BaCuFeF7 [Cc], at 300 K by r2SCAN+U → cubic forces at classical thermal displacements percent of harmonic 20, four phonon percent of heat carrying phonons scattering 11, tunnelling percent of conductivity 35
Gd2W3O12 [C2/c], at 600 K by DFT (r2SCAN) → cubic forces at classical thermal displacements percent of harmonic 19, four phonon percent of heat carrying phonons scattering 12, tunnelling percent of conductivity 43
Ca5GeBr12 [C2/m], at 300 K by r2SCAN+rVV10 → cubic forces at classical thermal displacements percent of harmonic 24, four phonon percent of heat carrying phonons scattering 16
SrFe3(P2O7)2 [P21/c], at 600 K by r2SCAN+U → cubic forces at classical thermal displacements percent of harmonic 19, four phonon percent of heat carrying phonons scattering 12, tunnelling percent of conductivity 36